Computed values

1. (11$\bar{2}$0) CdHgTe$_2$ surface (space group No. 156), film 6.9 angstroms in thickness: r2SCAN+rVV10 ionization potential 5.53 eV
2. (100) BiAlO$_3$ surface (space group No. 62), film 10.8 angstroms in thickness: BEEF-vdW ionization potential 5.90 eV